formula & space group & system & theory & remark & result \\
\hline
zinc aluminum telluride & I-4 & - & r²SCAN and r²SCAN+rVV10 & - & ordinary refractive index 2.716; nc 2.722 \\
BaSn2O3 & Imma & - & HSE06 + SOC & - & thermopower of the undoped material at 600 K assuming DOS-proportional scattering -246 uV/K; thermopower of the undoped material at 900 K assuming DOS-proportional scattering -175 uV/K \\
MnRhP & P-62m & - & DFT-r2SCAN & - & one-dimensional rms displacement of Mn atoms at 0 K 0.045 angstrom; one-dimensional rms displacement of Rh atoms at 0 K 0.036 angstrom; one-dimensional rms displacement of P atoms at 0 K 0.046 angstrom \\
AgCrTeO6 & Cc & - & DFT-r2SCAN & - & isochoric specific heat capacity (298 K) 0.433 J/g·K \\
H3O2 & C2/c & - & r²SCAN+rVV10 & - & average vibrational frequency of the hydrogen atoms 1704 cm^-1; average vibrational frequency of the oxygen atoms 405 cm^-1 \\
Li2TaNbO6 & P4mm & - & DFT-r2SCAN & signs depend on the cell's orientation & linear electro-optic coefficient r51 17.5 pm/V; linear electro-optic coefficient r33 11.2 pm/V; linear electro-optic coefficient r13 6.58 pm/V \\
CaLaCrTiO6 & Pc & T/K = 300 & r²SCAN+U & - & median heat-carrier MFP 71 nm; median vg (heat carriers) 3.8 km s⁻¹; median τ of heat-carrying phonons 13 ps \\
CaMn2Bi2 & P-3m1 & at 300 K & r²SCAN+rVV10 & - & median heat-carrier MFP 33 nm; median vg (heat carriers) 1.4 km s⁻¹; median τ of heat-carrying phonons 23 ps \\
TeO3 & R-3c & - & DFT-r2SCAN & - & wavenumber of the highest-lying longitudinal polar phonon 873 cm^-1 \\
defect chalcopyrite cadmium thioaluminate & - & conduction electrons & r²SCAN + SOC & - & maximum PF/τ at 900 K with a Seebeck coefficient of at least 100 μV/K in magnitude 11 ×10¹⁰ W/(m K² s) \\
Y2Ti2O7 & Cmc21 & holes & HSE06 + SOC & The holes are so heavy that they may hop rather than move in bands, which the calculation assumes & peak τ-scaled power factor σS²/τ at room temperature 12 ×10¹⁰ W/(m K² s); peak τ-scaled power factor σS²/τ at 600 K 14 ×10¹⁰ W/(m K² s); peak τ-scaled power factor σS²/τ at 900 K 13 ×10¹⁰ W/(m K² s) \\
Ba2Bi2O7 & Imma & T/K = 600 & DFT-r2SCAN & - & phonon frequency below which 50% of the heat is carried for a grain size of 100 nm 54 cm^-1; phonon frequency below which 90% of the heat is carried for a grain size of 100 nm 274 cm^-1 \\
Pd2Ga3 & P-3m1 & - & DFT-r2SCAN & - & root-mean-square Fermi velocity 0.81 ×10⁶ m/s; Allen–Dynes logarithmically averaged phonon energy 12 meV; root-mean-square phonon energy ħω_2 weighted by electron–phonon coupling 14 meV; electron-phonon coupling constant λ times mean square phonon energy 86 meV²; phonon energy at 50% of the integrated e-ph coupling strength λ 12 meV; phonon cutoff energy 29 meV \\
Fe15Pd & Pm-3m & - & DFT-PBEsol & - & electronic mean free path λ at room temperature weighted by contribution to the current 7.8 nm; current spin polarization (majority spin positive) 56 % \\
MgTiSiO5 & Cc & - & DFT-r2SCAN & - & isochoric specific heat capacity (298 K) 0.756 J/g·K \\
CaLa2PtO6 & P21/c & T/K = 600 & DFT-r2SCAN & - & frequency below which phonons contribute 50% of κL 49 cm^-1; frequency below which phonons contribute 90% of κL 147 cm^-1 \\